DFT results

formula & symmetry & case & theory & remark & result \\
\hline
diamond-cubic germanium & - & oxygen-silicon pair (O$_{i}$–Si$_{Ge}$) & HSE06 & - & magnetic moment (q = 0) 0 μ_B \\
filled skutterudite LaFe$_{4}$P$_{12}$ & - & (211) facet, top layer P, then LaFe (out of LaFe$_{2}$) and P & r2SCAN & - & vacuum work function 4.16 eV \\
ordered Hf$_{0.5}$Zr$_{0.5}$O$_{2}$ & Cmmm & titanium incorporated on the zirconium sublattice (Ti$_{Zr}$) & HSE06 & further charges may be stable & no-phonon line energy for hole trapping by the defect in charge state -1 3.44 eV; structural relaxation energy after a defect of charge -1 captures a hole 1.21 eV; average vibrational quantum for hole capture by a center of charge -1 75 meV; lower limit on the Huang–Rhys factor for hole capture by a center of charge -1 16.0; classical energy barrier for hole capture by multiphonon emission at charge -1 1.03 eV; vertical emission energy for radiative hole capture by the -1 state 2.23 eV \\
B-Ta2O5 & C2/c & interstitial Ti & r²SCAN with HSE06 band edges & - & luminescence band width at 300 K for capture of a hole by the defect with charge +3 0.65 eV \\
tetragonal germanium(IV) oxide & - & nitrogen-aluminum pair (N$_{O}$–Al$_{Ge}$) & PBE0 & - & binding energy of the complex for (Al$_{Ge}$-N$_{O}$)[1-] formed from Al$_{Ge}$[1-] + N$_{O}$[0] (positive means attraction) -0.20 eV; binding energy of the complex for (Al$_{Ge}$-N$_{O}$)[2-] formed from Al$_{Ge}$[1-] + N$_{O}$[1-] (positive means attraction) -1.00 eV \\
Ag2CdSnSe4 & I-42m & (102) surface, ending in Ag2CdSnSe4 over Ag2CdSnSe4 & r²SCAN+rVV10 & - & change in distance of the outermost Cd atoms from the slab midplane on relaxation -0.59 angstrom; change in distance of the outermost Sn atoms from the slab midplane on relaxation -0.78 angstrom \\
potassium tetrathioarsenate & Pnma & (010) facet, top layer K, then S & r²SCAN+rVV10 & - & calculated band gap energy at the crystal face 2.53 eV \\
InSiO$_{3}$ & P$\bar{3}$1m & carbon incorporated on the oxygen sublattice (C$_{O}$) & r²SCAN with HSE06 band edges & - & unpaired electron number in the q = +4 state 0.00; unpaired electron number in the q = +2 state 0.00; unpaired electron number in the q = 0 state 0.00; unpaired electron number in the q = -1 state 1; unpaired electron number in the q = -2 state 0.00 \\
MnPO$_{4}$·H$_{2}$O & C2/c & (010) facet, top layer 2 O, then 2 H and P & r²SCAN+U & - & surface energy σ 0.87 J m-2 \\
Mg$_{3}$SeS$_{2}$ & Immm & nitrogen incorporated on the sulfur sublattice (N$_{S}$), at the allowed chemical potentials that minimize its formation energy & r²SCAN with HSE06 band edges & further charges may be stable & formation energy with the Fermi level at midgap 1.14 eV \\
C15 LaMg2 & Fd-3m & (111) surface, ending in La over Mg and, on the other side, ending in 3 Mg over La & r2SCAN & - & surface energy γ̄ (mean of top and bottom surfaces) 0.90 J m-2; average isotropic surface stress (positive = tensile) 0.7 N/m \\
AlSe$_{2}$ & C2/m & - & r²SCAN+rVV10 & - & energy of exfoliation 16.2 meV Å⁻²; exfoliation energy E$_{exf}$ 69 meV per atom; depth of the monolayer valence band maximum below the vacuum level 5.55 eV; electron affinity E$_{EA}$ of the free-standing monolayer 4.16 eV \\
MgAl2Te4 & I-4 & (001) surface, ending in half a plane of Al over 2 Te & r²SCAN+rVV10 & - & vacuum work function 5.17 eV \\
chalcopyrite cadmium silicon diphosphide & - & native phosphorus interstitial (P$_{i}$) & HSE06 & - & zero-phonon transition energy for electron capture by the q = +1 defect 1.09 eV; d$_{FC}$ (electron capture, initial charge state +1) 1.17 eV \\
Ba3SrCa2Te6 & C2/m & (11-2) surface, ending in Ba3SrCa2Te6 over Ba3SrCa2Te6 & r²SCAN+rVV10 & - & surface energy σ 0.40 J m-2 \\
Mg$_{5}$CdS$_{6}$ & C2/m & lithium incorporated on the magnesium sublattice (Li$_{Mg}$), Wyckoff position 4g (0, 0.33, 0), chemical potential limit giving the lowest defect formation energy & r²SCAN with HSE06 band edges & further charges may be stable & E$_{form}$ at the VBM (q = +1) 0.85 eV; E$_{form}$ at the VBM (q = -1) 1.24 eV \\
SrMg$_{2}$Au & Cmcm & (010) facet, top layer Sr, then 2 Mg & r2SCAN & - & surface energy σ 0.61 J m-2 \\
Hf2Ni12P7 & P-6 & Hf and Ni on each other's sites, charge: 0 & r2SCAN & - & defect formation energy E$_{form}$ of a closely spaced antisite pair 1.75 eV \\
SrTm$_{2}$O$_{4}$ & Pnma & (100) facet, top layer a half-occupied layer of Sr, then O, from the bulk band edges & HSE06 & 4f levels left out & EA -1.11 eV \\
RhSbBr$_{6}$ & C2 & - & r²SCAN+rVV10 & - & electron affinity E$_{EA}$ of the free-standing monolayer 4.80 eV; monolayer thickness between outermost atomic centers 3.00 angstrom; basal spacing of the crystal 6.15 angstrom; distance of closest approach between atoms of different layers 3.74 angstrom \\
Sn5W8O22 & P63/m & N on O's site, site 12i at 0.13 0.72 0.0, in the growth that favours it most & r²SCAN with HSE06 band edges & further charges may be stable & formation energy with the Fermi level at midgap 1.36 eV \\
Te$_{2}$O$_{3}$F$_{3}$ & R$\bar{3}$ & - & r²SCAN+rVV10 & - & depth of the monolayer valence band maximum below the vacuum level 7.55 eV; electron affinity E$_{EA}$ of the free-standing monolayer 4.11 eV; monolayer thickness between outermost atomic centers 3.08 angstrom; strain ε of the layer when freed from the bulk 1.0 %; basal spacing of the crystal 5.06 angstrom; distance of closest approach between atoms of different layers 2.75 angstrom \\
Li$_{2}$ZnSnSe$_{4}$ & Pc & lithium on the zinc site (Li$_{Zn}$) & r²SCAN with HSE06 band edges & - & zero-phonon transition energy for electron capture by the q = 0 defect 2.04 eV; d$_{FC}$ (electron capture, initial charge state 0) 0.37 eV; mean phonon energy of the q → q − 1 electron-capture transition with q = 0 29 meV; Huang–Rhys factor S (lower bound, electron capture, q = 0) 12.9; classical barrier for nonradiative electron capture in the 0 charge state 1.86 eV; emission peak energy for radiative electron capture in charge state 0 1.67 eV \\
ZnGaAlO4 & Imma & neutral O vacancy, site 8i at 0.23 0.25 0.02, O-rich & r2SCAN & - & unrelaxed defect formation energy 5.94 eV; change in total magnetic moment 0.0 μ_B \\